Computed values

1. hafnium titanium germanide HfTiGe2 [P2/m, no. 10]: PET-OMat-S (machine-learned potential) lowest zone-center optical phonon frequency (negative if imaginary) 70.86 cm-1
2. NaMgVO4 [Cmcm]: r2SCAN meta-GGA (remark: doubtful) CBM effective mass 5.73 mₑ
3. Mg4LaY [F-43m]: HSEsol average volume per atom 27 Å³ per atom
4. AsIn3NSb [P3m1, no. 156]: DFT (PBEsol) (remark: without LO-TO splitting) highest phonon wavenumber at q = 0 (without LO–TO splitting) 483 cm-1
5. HfSeTe [C2/m, no. 12], P = 6 GPa: rev-vdW-DF2 average volume per atom 24 Å³ per atom
6. sodium rubidium potassium antimonide NaRbKSb [F-43m, no. 216]: PET-OMat-S+D3(BJ) (machine-learned potential) average volume per atom 37 Å³ per atom
7. Ni2Ir [P-6m2]: HSE06 hybrid DFT average DOS within approximately ±0.2 eV of the Fermi level 0.345 states/eV per atom, electron spin polarization in an energy window around E_F -18.61 %, largest on-site spin moment 1.208 Bohr magnetons
8. HgZn2SeTe2 [Imm2]: r2SCAN meta-GGA density 6.426 g/cm³, average nearest-neighbour interatomic distance 2.557 Å, lattice constant a 4.335 Å, unit-cell edge length b 12.91 Å, lattice constant c 6.145 Å, average nearest-neighbor distance at the 4-coordinate Hg site 2.764 Å
9. iron cobalt tin silicide Fe8Co2SnSi [I4/mmm, no. 139]: r2SCAN meta-GGA lowest zone-center optical phonon frequency (negative if imaginary) 107.2 cm-1
10. cubic gallium(III) nitride, ε_biax = +3% in the (110) plane, all other strains zero: PET-OMat-S (machine-learned potential) strain energy 25.57 meV per atom, mean in-plane normal stress in the tension-positive convention 10.85 GPa
11. Au2PRbS4 [I222, no. 23], at the lattice parameters of RbAu2PSe4: r2SCAN meta-GGA calculated minimum vertical band gap 2.347 eV
12. copper indium antimonide CuIn4Sb [C2/m, no. 12]: DFT (PBEsol) lowest zone-center optical phonon frequency (negative if imaginary) -29.50 cm-1
13. lutetium silver oxide Lu3AgO6 [P-1, no. 2]: DFT (PBEsol) CBM effective mass 1.24 mₑ
14. SrMg2CuGa intermetallic [I4mm, no. 107]: DFT (PBEsol) ρλ along the c-axis 11.62 10⁻¹⁶ Ω m²
15. Br3Cl3Rb2V2 [Pm, no. 6]: WC (remark: not the ground state) magnetization M 0.6 μB per atom
16. Te4Sb3AsBr4 [Cm]: rVV10 (remark: without LO-TO splitting) highest phonon wavenumber at q = 0 (without LO–TO splitting) 184 cm-1